Computed values

r2SCAN+rVV10 run on clean (100)-oriented TiN surface, reaction LaCp3 → C15H14La* + H* (by C-H scission, with the H going to the surface's N; LaCp3 = tris(cyclopentadienyl)lanthanum), 1.16 nm² of surface per supercell finished: Bader charge of the reacting Ti atom at the transition state = 1.87 e, Bader charge of the reacting N atom at the transition state = -1.73 e, Bader charge of the reacting C atom at the transition state = -0.55 e, Bader charge of the reacting H atom at the transition state = 0.36 e